DFT results

reaction Rh(cod)(Cp)* → Rh(Cp)* + cod* on Rh(111) precovered with 10.2 H per nm², 1.57 nm² cell, cod: 1,5-cyclooctadiene by harmonic transition-state theory on optB88-vdW//rev-vdW-DF2 (remark: the same calculation in rev-vdW-DF2 missed its lab check on clean surfaces' barriers; DFT didn't follow the whole path; may be too fast, as any rise to the separated fragments isn't counted) => log10 of the forward rate constant in s⁻¹ (200 °C) -1.0, log10 of the forward rate constant in s⁻¹ (300 °C) 1.6, log10 of the forward rate constant in s⁻¹ (400 °C) 3.4
the reaction SiH2Cl2* → SiH2Cl* + Cl* on Si-terminated PtSi(011) (axes b < a < c) precovered with 4.4 PF3 per nm², 1.58 nm² cell by harmonic transition-state theory on r2SCAN+rVV10//rev-vdW-DF2 (remark: the same calculation in rev-vdW-DF2 missed its lab check on clean surfaces' barriers; the layer has a lower arrangement that the search missed; the surface itself rearranges; the layer rearranges into a higher form than its reference, and a lower one may exist; the search may have missed a lower arrangement of the layer) => log10 of the forward rate constant in s⁻¹ (200 °C) 3.7, log10 of the forward rate constant in s⁻¹ (300 °C) 5.1, log10 of the forward rate constant in s⁻¹ (400 °C) 6.0, log10 of the reaction probability per collision from the gas (300 °C, if the layer doesn't block it) -8.5
reaction Ni(dmap)2* → Ni(CH3N(CH3)CH2C(CH3)O)(dmap)* + H* on Ni/Si-terminated NiSi(111), dmap: 1-dimethylamino-2-propoxide by harmonic transition-state theory on r2SCAN+rVV10//rev-vdW-DF2 (remark: the same calculation in rev-vdW-DF2 missed its lab check on barriers) => log10 of the forward rate constant in s⁻¹ (200 °C) -6.6, log10 of the forward rate constant in s⁻¹ (300 °C) -3.3, log10 of the forward rate constant in s⁻¹ (400 °C) -0.9, log10 of the backward rate constant in s⁻¹ (300 °C, per site at unit coverages) 1.0
CH2C(CH)NH* → CH2C(CH)N* + H* on Al/Cu-terminated θ-CuAl2(101) by harmonic transition-state theory on RPBE//rev-vdW-DF2 (remark: a pose that displaces a surface atom is lower) => log10 of the forward rate constant in s⁻¹ (200 °C) 0.7, log10 of the forward rate constant in s⁻¹ (300 °C) 2.8, log10 of the forward rate constant in s⁻¹ (400 °C) 4.4
dissociation of SiH3Cl* into SiH2Cl* and H* on the Si-terminated TaSi2(10-12) surface precovered with 11.8 Si atoms/nm², A = 1.53 nm² by harmonic transition-state theory on RPBE//rev-vdW-DF2 (remark: the reactant is unbound in this method, so this means little) => log10 of the forward rate constant in s⁻¹ (200 °C) 6.7, log10 of the forward rate constant in s⁻¹ (300 °C) 7.6, log10 of the forward rate constant in s⁻¹ (400 °C) 8.3
splitting of surface-bound NH into hydrogen and nitrogen adatoms on the (211) face of iridium already carrying 9.1 NH per square nanometer, A = 1.09 nm² by harmonic transition-state theory on rev-vdW-DF2 (remark: this method missed its lab check on clean surfaces' barriers; the barrier may be too high, as the path starts above the reactants' lowest state; the layer rearranges into a higher form than its reference, and a lower one may exist) => log10 of the forward rate constant in s⁻¹ (200 °C) 2.7, log10 of the forward rate constant in s⁻¹ (300 °C) 4.6, log10 of the forward rate constant in s⁻¹ (400 °C) 6.0
reaction NiCp(NO)* → Ni(cyclo[CCHCHCHCH])(NO)* + H* on Si-terminated NiSi2(111) precovered with 5.2 I per nm², A = 1.15 nm² by harmonic transition-state theory on rev-vdW-DF2 (remark: this method missed its lab check on clean surfaces' barriers; an adsorbed state may be short-lived; may be too fast, as any rise to the separated fragments isn't counted) => log10 of the forward rate constant in s⁻¹ (200 °C) 1.8, log10 of the forward rate constant in s⁻¹ (300 °C) 3.9, log10 of the forward rate constant in s⁻¹ (400 °C) 5.4
dissociation of adsorbed MoOF4 into adsorbed MoF4 and O on C2H5-precovered Mo(110) (3.6 C2H5 per nm²), A = 1.12 nm² by harmonic transition-state theory on optB88-vdW//rev-vdW-DF2 (remark: the same calculation in rev-vdW-DF2 missed its lab check on clean surfaces' barriers; the layer rearranges into a higher form than its reference, and a lower one may exist; it may split as it lands; may be too fast, as any rise to the separated fragments isn't counted) => log10 of the forward rate constant in s⁻¹ (200 °C) 10.8, log10 of the forward rate constant in s⁻¹ (300 °C) 11.2, log10 of the forward rate constant in s⁻¹ (400 °C) 11.4
reaction Ru(dmbd)(CO)3* → Ru(dmbd)(CO)2* + CO* on Al-terminated RuAl(100) precovered with 4.3 C2H5 per nm², 1.61 nm² cell, dmbd: 2,3-dimethylbutadiene by harmonic transition-state theory on optB88-vdW//rev-vdW-DF2 (remark: the same calculation in rev-vdW-DF2 missed its lab check on clean surfaces' barriers; the saddle has no imaginary mode on a rigid slab; may be too fast, as any rise to the separated fragments isn't counted) => log10 of the forward rate constant in s⁻¹ (200 °C) -1.5, log10 of the forward rate constant in s⁻¹ (300 °C) 0.4, log10 of the forward rate constant in s⁻¹ (400 °C) 1.8, log10 of the reaction probability per collision from the gas (300 °C, if the layer doesn't block it) -11.0
the reaction SiCl2OCH3* → SiClOCH3* + Cl* on Si-terminated HfSi(210) (axes b < c < a) by harmonic transition-state theory on optB88-vdW//rev-vdW-DF2 (remark: the same calculation in rev-vdW-DF2 missed its lab check on barriers) => log10 of the forward rate constant in s⁻¹ (200 °C) 12.5, log10 of the forward rate constant in s⁻¹ (300 °C) 12.6, log10 of the forward rate constant in s⁻¹ (400 °C) 12.6, log10 of the backward rate constant in s⁻¹ (300 °C, per site at unit coverages) 10.5
SiH2F* dissociation to SiHF* + H* at the (111) surface of platinum by harmonic transition-state theory on r2SCAN+rVV10//rev-vdW-DF2 (remark: the same calculation in rev-vdW-DF2 missed its lab check on barriers; the saddle is mainly another motion than the bond's breaking) => log10 of the forward rate constant in s⁻¹ (200 °C) 12.1, log10 of the forward rate constant in s⁻¹ (300 °C) 12.1, log10 of the forward rate constant in s⁻¹ (400 °C) 12.1, log10 of the backward rate constant in s⁻¹ (300 °C, per site at unit coverages) 0.7
AlH(CH3)2* → Al(CH3)2* + H* on Al/Ni-terminated NiAl(110) with 3.0 Me-amd per nm², 1.64 nm² cell, Me-amd: N,N'-dimethylacetamidinate by harmonic transition-state theory on RPBE//rev-vdW-DF2 (remark: the reactant is unbound in this method, so this means little) => log10 of the forward rate constant in s⁻¹ (200 °C) 13.0, log10 of the forward rate constant in s⁻¹ (300 °C) 13.1, log10 of the forward rate constant in s⁻¹ (400 °C) 13.1
TaF5* → TaF4* + F* over Al-terminated Al3Ta(110) in the presence of 3.6 CH3CH(CH2)CH3 per nm², A = 1.4 nm² by harmonic transition-state theory on r2SCAN+rVV10//rev-vdW-DF2 (remark: the same calculation in rev-vdW-DF2 missed its lab check on clean surfaces' barriers; the layer rearranges into a higher form than its reference, and a lower one may exist; an adsorbed state may be short-lived; may be too fast, as any rise to the separated fragments isn't counted) => log10 of the forward rate constant in s⁻¹ (200 °C) 11.6, log10 of the forward rate constant in s⁻¹ (300 °C) 11.8, log10 of the forward rate constant in s⁻¹ (400 °C) 12.0
elementary step CH3N(CH3)CH2CH2* + * → N(CH3)2* + C2H4* on Al-terminated Ni2Al3(10-11) by harmonic transition-state theory on optB88-vdW//rev-vdW-DF2 (remark: the same calculation in rev-vdW-DF2 missed its lab check on barriers) => log10 of the forward rate constant in s⁻¹ (200 °C) 3.0, log10 of the forward rate constant in s⁻¹ (300 °C) 5.1, log10 of the forward rate constant in s⁻¹ (400 °C) 6.6, log10 of the backward rate constant in s⁻¹ (300 °C, per site at unit coverages) -4.5
reaction TiO(CH3CH(CH3)O)3* → Ti(CH3CH(CH3)O)3* + O* on N/Ti-terminated TiN(100) by harmonic transition-state theory on RPBE//rev-vdW-DF2 => log10 of the forward rate constant in s⁻¹ (200 °C) -8.0, log10 of the forward rate constant in s⁻¹ (300 °C) -4.1, log10 of the forward rate constant in s⁻¹ (400 °C) -1.4
chlorine transfer to the surface (Si2Cl6* → SiCl2SiCl3* + Cl*) on Si-terminated C54-TiSi2(111) with an initial Br adatom density of 8.8 nm⁻², A = 1.36 nm² by harmonic transition-state theory on optB88-vdW//rev-vdW-DF2 (remark: the same calculation in rev-vdW-DF2 missed its lab check on clean surfaces' barriers; the surface itself rearranges; the layer rearranges into a lower form than its reference; the layer has a lower arrangement that the search missed; the barrier may be too high, as the path starts above the reactants' lowest state; counts from the reactant's rearranged layer; the top may be too high, as its layer is in a higher form than the reactant's; the search may have missed a lower arrangement of the layer; may include a further rebuilding of the surface; the layer is metastable; the barrier may be too low, as DFT didn't follow the whole path; may be too fast, as any rise to the separated fragments isn't counted) => log10 of the forward rate constant in s⁻¹ (200 °C) -19.7, log10 of the forward rate constant in s⁻¹ (300 °C) -14.0, log10 of the forward rate constant in s⁻¹ (400 °C) -10.0